Computed values

Calculations on C2W in P63/mmc, #194 with GGA-PBEsol yield a density of states within about 0.4 eV of the Fermi level of 0.186 states/eV per atom.
With GGA-PBEsol, we obtain for Ga2GeSnTi2 in P4mm, #99 (+0.5% uniaxial strain parallel to [110]) a density of states within about 0.2 eV of the Fermi level of 0.659 states/eV per atom, an energy relative to the unstrained cell of 0.250 meV/atom and a uniaxial stress, positive in tension of 0.769 GPa.
Calculations on Ba3Nb2O9Sn in P-3m1, #164 (+1.5% shear deformation between [11-20] and [1-100]) with GGA-PBEsol yield a computed smallest direct gap of 1.071 eV.
With SevenNet-0 (machine-learned potential), we obtain for a sheet of ZrSnSe4 (+2.4% uniaxial strain in its plane, at right angles to a shortest lattice vector, other dimensions held) an energy relative to the unstrained cell of 2.445 meV/atom and a uniaxial stress, positive in tension of 0.760 N/m.
With GGA-PBE, we obtain for Nb2O6PbSr in P4/mmm, #123 (-2% uniaxial strain parallel to [001]) a density of states within about 0.2 eV of the Fermi level of 0.317 states/eV per atom, an energy relative to the unstrained cell of 4.872 meV/atom and a uniaxial stress, positive in tension of -5.682 GPa.
Calculations on AgGaOS in P3m1, #156 with GGA-PBEsol yield a density of 5.760 g/cm³, a mean distance to the nearest neighbour of 2.147 Å, a lattice constant a of 3.351 Å, a lattice constant c of 6.687 Å and a mean distance from the Ga site to its 4 nearest neighbours of 2.072 Å.
With PET-OMat-S (machine-learned potential), we obtain for RuNbMo2O10 in P4mm a shear modulus (Hill average) of 51.95 GPa, a Young's modulus (Hill average) of 134.6 GPa, an elastic constant C11 of 214.4 GPa, an elastic constant C12 of 66.75 GPa, an elastic constant C13 of 56.17 GPa and an elastic constant C33 of 202.4 GPa.
Calculations on Ta5NbC3N3 in Imm2 with GGA-PBEsol yield a volume of 11.6 Å³ per atom.
With MACE-MPA-0 (machine-learned potential), we obtain for CN5Ti6 in P2/m, #10 a volume of 9.6 Å³ per atom.
Calculations on LaO3Y in C2/m, #12 (-3% biaxial strain parallel to (001)) with GGA-PBEsol yield a computed band gap of 3.78 eV.
With GGA-PBEsol, we obtain for Al6MoNb in P4/mmm, #123 (under 16 GPa) a density of states within about 0.2 eV of the Fermi level of 0.433 states/eV per atom.
Calculations on TiSiO4 in I41md with HSE06+D3(BJ)-ATM yield a computed smallest direct gap of 3.388 eV.
With MACE-MPA-0 (machine-learned potential), we obtain for a two-dimensional crystal of AlGaIn4Te6 an energy of formation of -0.39 eV per atom.
With GGA-PBEsol, we obtain for AlN8Sc7 in C2/m, #12 (+0.5% uniaxial strain parallel to [010]) a lattice constant a of 13.64 Å, a lattice constant b of 3.143 Å, a lattice constant c of 10.36 Å, a density of 4.339 g/cm³, a mean distance to the nearest neighbour of 2.188 Å and a shortest distance from N to its first shell of neighbours of 2.147 Å.
Calculations on O8Si3Sn in C2, #5 with rigid-ion Morse (force field) yield a volume of 14.8 Å³ per atom.
With GGA-PBEsol, we obtain for HfZrSi2O8 in I-4 (-1% uniaxial strain along [001]) a lattice constant a of 4.739 Å, a lattice constant c of 10.33 Å, a density of 6.496 g/cm³, a mean distance to the nearest neighbour of 1.738 Å, a shortest distance from Si to its first shell of neighbours of 1.658 Å and a longest distance from Si to its first shell of neighbours of 1.658 Å.
With MS2, we obtain for Li13Sn5 in P-3m1 a density of states within about 0.4 eV of the Fermi level of 0.184 states/eV per atom.
With GGA-PBEsol, we obtain for Y2ScInN4 in P2/m (-2.4% biaxial strain in the (001) plane) a volume of 12.6 Å³ per atom.
With GGA-PBEsol, we obtain for CuInSn2O6 in Pmm2 (+2.4% uniaxial strain along [001]) a longest distance from Sn to its first shell of neighbours of 2.105 Å and a mean transverse strain of -0.361 %.
With GGA-PBE, we obtain for AlGaP2 in F-43m, #216 a density of 3.154 g/cm³, a mean distance to the nearest neighbour of 2.383 Å and a lattice constant a of 11.02 Å.
Calculations on In2NiS4 in Fd-3m, #227 (-0.75% uniaxial strain parallel to [111]) with SevenNet-0 (machine-learned potential) yield an energy relative to the unstrained cell of 0.302 meV/atom and a uniaxial stress, positive in tension of -0.614 GPa.
Calculations on Nb4P5Ta in P-6m2, #187 (-1% biaxial strain parallel to (0001)) with GGA-PBEsol yield a lattice constant a of 3.255 Å, a lattice constant c of 16.74 Å, a density of 7.651 g/cm³, a mean distance to the nearest neighbour of 2.515 Å, a shortest distance from Nb to its first shell of neighbours of 2.513 Å and a longest distance from Nb to its first shell of neighbours of 2.517 Å.
With GGA-PBEsol, we obtain for BaSrTi2O6 in P4/mmm (+0.5% uniaxial strain along [001]) a volume of 12.2 Å³ per atom.
With PW91, we obtain for ZnS in P63mc (on the lattice of ZnSe) a computed band gap of 1.40 eV. Experiment gives unstrained ZnS (phase not stated) a band gap of 3.67 eV.